Calculated properties

hexagonal ThNi<sub>2</sub>H<sub>2</sub> (space group P6/mmm) by r2SCAN → plasma frequency 5.34 eV, rms Fermi velocity 5.21 ×10⁵ m/s, resistivity times mean free path 9.67 ×10⁻¹⁶ Ω m², lowest plasma frequency 4.76 eV, highest plasma frequency 6.35 eV, resistivity times mean free path along best axis 7.32 ×10⁻¹⁶ Ω m²
Ir3ZnAl2 (space group P4/mmm) by r2SCAN → plasma frequency 5.84 eV, rms Fermi velocity 10.4 ×10⁵ m/s, resistivity times mean free path 15.3 ×10⁻¹⁶ Ω m², lowest plasma frequency 5.11 eV, highest plasma frequency 6.17 eV, resistivity times mean free path along best axis 13.7 ×10⁻¹⁶ Ω m²
tetragonal Sr<sub>2</sub>Ir<sub>4</sub>Ga<sub>3</sub>Ge (space group P-4m2) by r2SCAN → unscreened plasma energy of free electrons 3.97 eV, least unscreened plasma energy over polarisations 2.58 eV, lowest plasmon 13.20 eV, plasmonic quality −ε1/ε2 at 633 nm 0.12, sunlight absorbed by an opaque piece 41 %, daylight through a 10 nm film 22 %
orthorhombic Nb<sub>4</sub>RuIr<sub>3</sub> (space group Pmmm), 99Ru nuclear gamma resonance (NGR) spectrum by r2SCAN → isomer shift against Ru metal (Ru) -0.03 mm/s, quadrupole coupling (Ru) 0.43 mm/s, field gradient Vzz (Ru) 5.56 ×10²¹ V/m², field gradient's asymmetry (Ru) 0.05
tetragonal MgPt<sub>7</sub>Si<sub>2</sub> (space group I4/mmm) by r2SCAN → states at the Fermi level 0.44 per eV per atom
cubic Mg<sub>3</sub>Co<sub>2</sub>Si (space group Fd-3m) by r2SCAN → mean Bader basin volume (Mg) 7.0 Å³, mean Bader basin volume (Co) 25.1 Å³, mean Bader basin volume (Si) 18.0 Å³
rhombohedral Nb<sub>2</sub>CSb<sub>2</sub> (space group R-3m) by r2SCAN+rVV10 → formation energy -0.4 eV/atom
trigonal Co<sub>2</sub>PdTe<sub>6</sub> (space group P-31m) by r2SCAN+rVV10 → field gradient Vzz (Co) 2.02 ×10²¹ V/m², field gradient's asymmetry (Co) 0.00, quadrupole coupling size (Co) 20.5 MHz, highest NQR line (Co) 4.39 MHz, field gradient Vzz (Pd) 1.22 ×10²¹ V/m², field gradient's asymmetry (Pd) 0.00
ScFePd6 (space group Fm-3m) by r2SCAN → interband ε2 (3 eV) 17, interband ε2 (5 eV) 5.9
tetragonal Cs<sub>2</sub>K<sub>2</sub>TiO<sub>4</sub> (space group I-42m) by r2SCAN → r2SCAN gap without the coupling 3.39 eV
Mg7Au (space group Fm-3m) by r2SCAN → mean Bader basin volume (Mg) 17.1 Å³, mean Bader basin volume (Au) 45.7 Å³
tetragonal LiEuPS<sub>4</sub> (space group I4<sub>1</sub>/acd) by HSE06 → theoretical band gap 2.5 eV
rhombohedral InGeSe (space group R-3m) by GW (G₀W₀@r2SCAN) → theoretical least direct gap 0.79 eV, quasiparticle weight at valence top 0.75, quasiparticle weight at conduction bottom 0.77, theoretical band gap with spin-orbit coupling 0.78 eV, theoretical least direct gap with spin-orbit coupling 0.78 eV
triclinic C<sub>24</sub>H<sub>40</sub>N<sub>2</sub>O<sub>4</sub> (space group P-1) by r2SCAN+rVV10 → energy above hull 83 meV/atom, cohesive energy 4.54 eV/atom, density 1.27 g/cm³
YCl3·6H2O (space group P2/c) by r2SCAN+rVV10 → elastic constant (C44) 7.5 GPa, elastic constant (C55) 12.2 GPa, elastic constant (C66) 13.7 GPa, elastic constant (C15) 3.9 GPa, elastic constant (C25) 1.5 GPa, elastic constant (C35) -2.3 GPa
NaLa4AuO8 (space group Cmmm) by HSE06 → theoretical band gap 3.7 eV